First-principles data

* monoclinic OS3Zn4 [Cm], -1.2% biaxial strain parallel to (010): GGA-PBEsol distance from O to its farthest first-shell neighbor 2.114 Å, out-of-plane strain ε_⊥ for the (010) orientation 1.151 %
* rhombohedral GeHf3O8 [R-3]: GGA-PBEsol crystal density 9.622 g cm⁻³, mean nearest-neighbour (NN) spacing 1.966 Å, cell length a 7.001 Å, cell parameter along the c axis 8.979 Å, mean distance between the hafnium site and the 6 closest atoms 2.103 Å
* tetragonal CsF2Na [P4/mmm]: r2SCAN+D3(BJ) average electron effective mass 0.53 m_e
* trigonal Ge7Si4Sn [P3m1], +1% biaxial strain parallel to (0001): PET-MAD-S 1.6 (machine-learned potential) cell volume per atom 23.2 Å^3/atom